First-principles data

Q: What does RPBE//r2SCAN+rVV10 give for the reaction aniline → C6H6N* + H* (by C-H scission) on Cu (100), bare (1.01 nm² cell) (remark: r2SCAN+rVV10 missed its lab check on barriers)?
A: The activation energy Ea referenced to the adsorbed state is 1.05 eV and the transition-state level, with the zero of energy at the separated reactants is 1.82 eV.